compound, space group, method, energy of formation [eV per atom]
Mg2In2Se5, P1, r²SCAN+rVV10, -1.00